Compound	Space group	System	Functional	Surface energy γ [J m⁻²]
TiRu2Al	P4/mmm	(110) surface, 4.3 Å film	PET-OMat-S (machine-learned potential)	2.3